Computed values

Ni3Pd (P63/mmc) | SevenNet-l3i5 (machine-learned potential) | min. optical phonon freq. at Γ (imag. as negative) 76.22 cm⁻¹
CsCuBr3 (cesium copper tribromide) (P63/mmc) | PET-OMat-S (machine-learned potential) | min. optical phonon freq. at Γ (imag. as negative) -64.64 cm⁻¹
Sc2InN3 (Immm), -3.6% uniaxial strain along [100], other dimensions held | DFT (PBE) | min. optical phonon freq. at Γ (imag. as negative) 142.2 cm⁻¹ | ε∞ (isotropic average) 9.379 | zero-frequency electronic refractive index (directional average) 3.062
Ga4Al3As6Bi (I-4m2) | MACE-MPA-0 (machine-learned potential) | min. optical phonon freq. at Γ (imag. as negative) 37.71 cm⁻¹
Si3GeSn2 (I-4m2), under an applied pressure of 3 GPa | DFT (PBEsol) | min. optical phonon freq. at Γ (imag. as negative) 57.61 cm⁻¹
CaSrHf2O6 (Amm2) | MACE-MPA-0 (machine-learned potential) | min. optical phonon freq. at Γ (imag. as negative) -81.31 cm⁻¹
ordered Sn0.75Si0.25C (P-43m), (001) biaxial strain, ε∥ = +1.5%, ε⊥ = 0 | DFT (PBEsol) | min. optical phonon freq. at Γ (imag. as negative) 137.9 cm⁻¹ | ε∞ (isotropic average) 9.581 | zero-frequency electronic refractive index (directional average) 3.095
cubic cesium hexabromostannate, fixed Cs2SnCl6 cell | DFT (PBE) | min. optical phonon freq. at Γ (imag. as negative) 35.89 cm⁻¹
Zn3SeTe2 (P3m1) | Stillinger-Weber (force field) | min. optical phonon freq. at Γ (imag. as negative) 54.90 cm⁻¹
monoclinic aluminum niobate | SevenNet-l3i5 (machine-learned potential) | min. optical phonon freq. at Γ (imag. as negative) 111.0 cm⁻¹
chalcopyrite cadmium silicon phosphide | DFT (r2SCAN) | min. optical phonon freq. at Γ (imag. as negative) 69.37 cm⁻¹
A-type Y2O3 (P-3m1), +1% biaxial strain in the (10-10) plane | DFT (PBEsol) | min. optical phonon freq. at Γ (imag. as negative) 137.5 cm⁻¹
SnSi7C8 (Pm) | PET-OMAD-S (machine-learned potential) | min. optical phonon freq. at Γ (imag. as negative) 118.6 cm⁻¹
ordered Cd0.5Zn0.5O (P3m1), under an applied pressure of 20 GPa | PBE+U | min. optical phonon freq. at Γ (imag. as negative) 13.61 cm⁻¹
Li5CuCl6 (C2/m) | PET-MAD-S 1.6 (machine-learned potential) | min. optical phonon freq. at Γ (imag. as negative) -51.88 cm⁻¹
ordered Ta0.5Nb0.5P (P3m1) | PET-OMAD-S (machine-learned potential) | min. optical phonon freq. at Γ (imag. as negative) 61.68 cm⁻¹
MnCoNi6 (P4/mmm) | PET-OMat-S (machine-learned potential) | min. optical phonon freq. at Γ (imag. as negative) 151.9 cm⁻¹
NaCsGeF6 (F-43m) | PET-MAD-S 1.6 (machine-learned potential) | min. optical phonon freq. at Γ (imag. as negative) 107.8 cm⁻¹
Co8GeSi7 (Cm) | MACE-MPA-0 (machine-learned potential) | min. optical phonon freq. at Γ (imag. as negative) 59.42 cm⁻¹
YPdCd (F-43m) | DFT (r2SCAN) | min. optical phonon freq. at Γ (imag. as negative) 114.7 cm⁻¹
SnS2 (tin disulfide), 2D form, +1.5% in-plane biaxial strain | PW91 | min. optical phonon freq. at Γ (imag. as negative) 189.9 cm⁻¹
ordered Sr0.25Ca0.75F2 (Pm-3m), uniaxial strain ∥ [111]: +2% | DFT (PBEsol) | min. optical phonon freq. at Γ (imag. as negative) 109.7 cm⁻¹ | ε∞ (isotropic average) 2.303 | zero-frequency electronic refractive index (directional average) 1.518 | birefringence (ne − no) -0.004
Mg2CdZnO4 (P4/mmm), (110) in-plane biaxial strain of -1% | DFT (PBEsol) | min. optical phonon freq. at Γ (imag. as negative) 115.4 cm⁻¹
ordered In0.25Al0.75As (P-4m2) | PET-OMAD-S (machine-learned potential) | min. optical phonon freq. at Γ (imag. as negative) 52.58 cm⁻¹